Computed values

Calculations on a MgCd4Se2Te3(010) slab [Cm] (6.7 Å film) with PBEsol+D3(BJ) yield an electron affinity of 3.61 eV.